Computed values

Formula, Space group, Functional, Result
tetragonal AlZn2CuS4, "I-42m, No. 121", r²SCAN, electron effective mass in the ab plane 0.23 m0; conduction-band effective mass along c 0.23 m0
HgCdO2, R-3m, r²SCAN, electron effective mass in the ab plane 0.43 m0; conduction-band effective mass along c 0.24 m0
monoclinic Ga2Te5 (digallium pentatelluride), "C2/m, No. 12", r²SCAN+rVV10, electron effective mass at 14° from the a axis 0.24 m0; conduction-band effective mass along b 0.36 m0; me* at 14° from the ab-plane normal 5.2 m0
trigonal SnLuSbO6, "P312, No. 149", r²SCAN, electron effective mass in the ab plane 0.34 m0; conduction-band effective mass along c 0.40 m0
BiCuO(AsO4), P-1, r²SCAN, electron effective mass at 8° from the a axis 3.9 m0; me* at 16° from the ab-plane normal 16 m0; electron effective mass at 20° from [01−1] 21 m0
triclinic Rb3AgP2O8, "P-1, No. 2", r²SCAN, electron effective mass at 11° from the a axis 7.0 m0; me* at 18° from the ab-plane normal 16 m0
monoclinic ZnSc2Se4O12, "Pc, No. 7", r²SCAN, me* at 17° from the ab-plane normal 4.0 m0; electron effective mass at 17° from the a axis 5.8 m0; conduction-band effective mass along b 10 m0
trigonal PdZn2Rb3F9, "P-3m1, No. 164", r²SCAN, electron effective mass in the ab plane 2.6 m0; conduction-band effective mass along c 4.9 m0
orthorhombic Ga2GeO5, "Pnnm, No. 58", r²SCAN, conduction-band effective mass along c 0.31 m0; conduction-band effective mass along b 0.33 m0; effective electron mass in the a direction 0.33 m0
tetragonal K2Cs2SI2, "I4/mmm, No. 139", r²SCAN+rVV10, electron effective mass in the ab plane 0.38 m0; conduction-band effective mass along c 0.46 m0
monoclinic SnY2S4, "C2/m, No. 12", r²SCAN+rVV10, me* at 31° from the ab-plane normal 0.42 m0; conduction-band effective mass along b 0.50 m0; electron effective mass at 11° from [10−1] 1.4 m0
Ba2CaNpO6, P21/c, r²SCAN, effective mass of electrons at an angle of 17° to the normal of the (100) plane 10 m0; electron effective mass me* at 17° from c 14 m0; conduction-band effective mass along b 15 m0
rhombohedral ZrIn3Y3Se8, "R-3m, No. 166", r²SCAN+rVV10, electron effective mass in the ab plane 0.49 m0; conduction-band effective mass along c 22 m0
triclinic C32H28Co3N6O10, "P-1, No. 2", r²SCAN+rVV10, electron effective mass at 7° from the a axis 3.3 m0; electron effective mass at 7° from the normal to the ac plane 7.7 m0
rhombohedral PtCa4O6, "R-3c, No. 167", r²SCAN, electron effective mass in the ab plane 2.6 m0; conduction-band effective mass along c 3.7 m0
rhombohedral TlPF6 (thallium hexafluorophosphate), "R-3, No. 148", r²SCAN, electron effective mass in the ab plane 0.72 m0; conduction-band effective mass along c 0.84 m0